r2SCAN+rVV10 predicts that the band of the O-H stretch of OH bonded to Si (2 modes per cell) at the reacting site before the step O-H* + O-Ru(C5H5)* → (O)2Ru* + CpH (earlier: RuCp2 binds at O-H and loses Cp as CpH) on amorphous SiO2 slab bearing 4.1 OH per square nanometer of surface (1.5 nm² surface cell) (remark: such values missed their lab check in r2SCAN+rVV10; one small patch, and a learned potential made the glass) has a harmonic wavenumber of the band's lowest mode of 3839 cm-1 and a harmonic wavenumber of the band's highest mode of 3845 cm-1.